Calculated properties

* lithium metathiogermanate (#9): r2SCAN meta-GGA static dielectric constant 7.1
* Rb3LuBrCl5 (#1): r2SCAN meta-GGA static dielectric constant 6.5
* Ba3SrTa2O9 (#176): DFT (PBEsol) static dielectric constant 19.9
* Cd2AlBiO6 (R3): r2SCAN meta-GGA (remark: doubtful) static dielectric constant 20.6
* LiScPb2O6 (#146), uniaxial [11-20] strain of +1.6%: r2SCAN meta-GGA static dielectric constant 18.2
* Cs2Rb2OAt2 (#139): DFT (PBEsol) (remark: doubtful) static dielectric constant 7.7
* SrHfF6 (R-3m): r2SCAN meta-GGA static dielectric constant 25.4
* PbTi2SnO6 (#38): r2SCAN meta-GGA static dielectric constant 32.3
* SrSi4O9 (#188): DFT (PBEsol) static dielectric constant 9.6
* orthorhombic beryllium silicon nitride (#33), biaxially strained by -1.6% in the (001) plane: DFT (PBEsol) static dielectric constant 8.5
* Na2CaGeCl6 (#146), biaxially strained by -0.75% in the (0001) plane: DFT (PBEsol) static dielectric constant 11.6
* HfTiSn2C4 (P3m1), -3% biaxial strain in the (11-20) plane, other dimensions held: r2SCAN meta-GGA static dielectric constant 16.4
* Ga4CO4 (#82): DFT (PBEsol) static dielectric constant 8.3
* lanthanum fluoroselenide (#129), using the YSeF cell parameters: r2SCAN meta-GGA (remark: doubtful) static dielectric constant 12.6
* ordered BaYAgSTe1.5Se0.5 (#8): DFT (PBEsol) (remark: doubtful) static dielectric constant 17.4
* In2Al2PAs3 (Cm), on the lattice of Ga2Al2PAs3: r2SCAN meta-GGA static dielectric constant 10.7